Simulation summary

r²SCAN+rVV10 run on tetragonal CuN₃ (I4₁/amd) finished: net magnetic moment = 0.00 μB/atom
DFT-r2SCAN run on monoclinic CoGe finished: net magnetic moment = 0.00 μB/atom
DFT-r2SCAN run on monoclinic Zr₂Nb₂C₃ (C2/m) finished: net magnetic moment = 0.00 μB/atom
DFT-r2SCAN run on orthorhombic ZnSiN₂ finished: net magnetic moment = 0.00 μB/atom
DFT-r2SCAN run on orthorhombic La₂Ni₂Si (Immm) finished: net magnetic moment = 0.00 μB/atom
DFT-r2SCAN run on tetragonal Co₈Si (I4/mmm) finished: net magnetic moment = 1.54 μB/atom
DFT-r2SCAN run on InGaN2 (I-42d) finished: net magnetic moment = 0.00 μB/atom
DFT-r2SCAN run on tetragonal SrPd₂Si₂ (I4/mmm) finished: net magnetic moment = 0.00 μB/atom
DFT-r2SCAN run on ScZr6N8 (Fm-3m) finished: net magnetic moment = 0.00 μB/atom
DFT-r2SCAN run on Ba3Sb2O8 (R-3m) finished: net magnetic moment = 0.00 μB/atom
DFT-r2SCAN run on hexagonal LiCu₂Sn (P6₃/mmc) finished: net magnetic moment = 0.00 μB/atom
DFT-r2SCAN run on tetragonal Ti₂NbO₆ (P4₂/mnm) finished: net magnetic moment = 0.11 μB/atom
DFT-r2SCAN run on tetragonal MgWRh₂ (I4/mmm) finished: net magnetic moment = 0.00 μB/atom
DFT-r2SCAN run on rhombohedral Al₂Ti₅N₃ (R-3m) finished: net magnetic moment = 0.00 μB/atom
DFT-r2SCAN run on trigonal MoAlGe (P3₂12) finished: net magnetic moment = 0.00 μB/atom
DFT-r2SCAN run on hexagonal Lu₃Rh₂In₃ (P-62m) finished: net magnetic moment = 0.00 μB/atom
DFT-r2SCAN run on tetragonal SrPt₂Al₂ (I4/mmm) finished: net magnetic moment = 0.00 μB/atom
DFT-r2SCAN run on CaLa5S8 (I-4) finished: net magnetic moment = 0.00 μB/atom
r²SCAN+rVV10 run on Ba6SbP3 (P21/m) finished: net magnetic moment = 0.00 μB/atom
DFT-r2SCAN run on orthorhombic Ca₂SnO₄ (Pbam) finished: net magnetic moment = 0.00 μB/atom
DFT-r2SCAN run on hexagonal InTi₃N₂ (P6₃/mmc) finished: net magnetic moment = 0.00 μB/atom
DFT-r2SCAN run on tetragonal Rh₃Pt (I4/mmm) finished: net magnetic moment = 0.00 μB/atom
DFT-r2SCAN run on tetragonal Cu₃FeS₄ (I-42m) finished: net magnetic moment = 0.38 μB/atom
DFT-r2SCAN run on tetragonal Mg₂Ir₅SiB₂ (P4/mbm) finished: net magnetic moment = 0.00 μB/atom
DFT-r2SCAN run on MnNi2 (I41/amd) (remark: the magnetic order is undecided) finished: net magnetic moment = 1.63 μB/atom
r²SCAN+rVV10 run on monoclinic Ta₂NbTe₆ (C2/m) finished: net magnetic moment = 0.00 μB/atom
DFT-r2SCAN run on ZnBe2S3 (Fdd2) finished: net magnetic moment = 0.00 μB/atom
DFT-r2SCAN run on tetragonal Ti₃Ni₂Zn₃ (P4/mmm) finished: net magnetic moment = 0.00 μB/atom
DFT-r2SCAN run on monoclinic Y₂Ge₂O₇ (P2₁/c) finished: net magnetic moment = 0.00 μB/atom
DFT-r2SCAN run on orthorhombic Y₂Si (Cmcm) finished: net magnetic moment = 0.00 μB/atom
DFT-r2SCAN run on cubic ScAu₂In (Fm-3m) finished: net magnetic moment = 0.00 μB/atom
DFT-r2SCAN run on hexagonal ScHf (P-6m2) (remark: the magnetic order is undecided) finished: net magnetic moment = 0.11 μB/atom